Calculated properties

At the r2SCAN+rVV10 on r2SCAN geometries level, the recoil ejection of ZrF from the surface of fluorinated monoclinic ZrO₂(1̄11) surface with 18.0 F atoms per nm² (outward-normal kick to the whole ZrF group incl. shared ligands, 3 Zr-O, 3 Zr-F and 1 F-Zr bonds to the surface, Zr 2.30 Å below the highest atom, 1.33 nm² cell, 0 K) (remark: not checked against measurements) shows a rigid separation energy of neutral ZrF from the surface (no atoms relaxed) of 19.08 eV.

According to r2SCAN+rVV10 on r2SCAN geometries, the recoil ejection of CuH from the surface of initially clean Cu(111) with 9.1 H atoms added per nm² (outward kick normal to the surface on all of CuH including shared ligands, 9 Cu-Cu, 1 Cu-H, 2 H-Cu bonds to the surface, Cu 0.93 Å below the highest atom, A = 0.66 nm², T = 0 K) (remark: the same calculation in r2SCAN missed its lab check on differences between elements' cohesive energies) has a rigid separation energy of neutral CuH from the surface (no atoms relaxed) of 5.31 eV.